Compound & System & Theory & Remark & Bond length d(N-C) [angstrom] & Bond length d(N-Sn) [angstrom] & Height z (z = 0 at the top heavy atom of the adsorbate-free surface) [angstrom] \\
\hline
(010) β-Ga2O3 hydroxylated to 5.8 bridging and 5.8 terminal OH/nm² & N atom (in C4H12N2Sn; bonded to 2 C and Sn; one of 2 alike) of the adsorbed product of the step O-H* + O-Sn(NMe2)3* → (O)2Sn(NMe2)2* + HNMe2 (earlier: Sn(NMe2)4 binds at O-H and loses NMe2 as HNMe2), adsorption density 0.73 nm⁻² & r²SCAN+rVV10 & the product may have lower forms & 1.45 & 2.04 & 1.2 \\
rutile SnO2(110) bearing terminal and bridging OH at 4.7 and 4.7 nm⁻² respectively & N atom (in C4H12N2Sn; bonded to 2 C and Sn) of the adsorbed product of the step O-H* + O-Sn(NMe2)3* → (O)2Sn(NMe2)2* + HNMe2 (earlier: Sn(NMe2)4 binds at O-H and loses NMe2 as HNMe2), adsorption density 0.78 nm⁻² & r²SCAN+rVV10 & the product may have lower forms & 1.45 & 2.01 & 1.9 \\